Computed values

NiSi$_{2}$ thermal ALD with alternating NiCl$_{2}$ and SiH$_{2}$I$_{2}$ pulses, NiCl$_{2}$ first, on Si-terminated NiSi$_{2}$(111), doses: 10 Pa for 2 s then 100 Pa for 10 s, with 5 s purges; a mean-field microkinetic model on rev-vdW-DF2 (worse than guessing on published processes) (remark: this model missed its lab check; growth from the precursor alone may be false; some by-products' volatility is assumed; saturation is unsure, as dense layers rebuild the surface; by-products leave only because the model's crowding weakens their binding; unlimited, CVD-like growth from an endless supply of gas, off the film's composition, with solid NiCl2 favoured); net areal density of Ni atoms added per cycle at 300 °C 0.88 atoms/nm²; net areal density of Si atoms added per cycle at 300 °C 0.00 atoms/nm²
thermal ALD of NiSi on Ni/Si-terminated NiSi(111) from Ni(acac)2, then Si2Cl6, then H2, doses: 10 Pa for 2 s then 100 Pa for 10 s then 100 Pa for 10 s, with 5 s purges, acac: acetylacetonate; a mean-field microkinetic model on rev-vdW-DF2 (worse than guessing on published processes) (remark: this model missed its lab check; growth from the precursor alone may be false; the model has no sink for the precursor's carbon, so any that stays limits growth; saturation is unsure, as dense layers rebuild the surface; no growth of NiSi, with solid C favoured; that may be false, as this functional puts deposition too far uphill; not yet steady); net areal density of Ni atoms added per cycle at 200 °C 0.0091 atoms/nm²; net areal density of Si atoms added per cycle at 200 °C 0.00 atoms/nm²; net areal density of Ni atoms added per cycle at 300 °C 0.0078 atoms/nm²; net areal density of Si atoms added per cycle at 300 °C 0.013 atoms/nm²; net areal density of Ni atoms added per cycle at 400 °C 0.11 atoms/nm²; net areal density of Si atoms added per cycle at 400 °C 0.063 atoms/nm²
thermal ALD of Ni2Si on Ni-terminated δ-Ni2Si(100) (axes b < a < c) from Ni(iPr-dad)2, then SiH2Cl2, doses: 10 Pa for 2 s then 100 Pa for 10 s, with 5 s purges, iPr-dad: 1,4-diisopropyl-1,4-diazabutadiene; a mean-field microkinetic model on optB88-vdW//rev-vdW-DF2 (worse than guessing on published processes) (remark: this model missed its lab check; growth from the precursor alone may be false; the model has no sink for the precursor's carbon, so any that stays limits growth; some by-products' volatility is assumed; unlimited, CVD-like growth from an endless supply of gas, off the film's composition, with solid C favoured; the amount may depend on the film's assumed reach); net areal density of Ni atoms added per cycle at 300 °C 44 atoms/nm²; net areal density of Si atoms added per cycle at 300 °C 86 atoms/nm²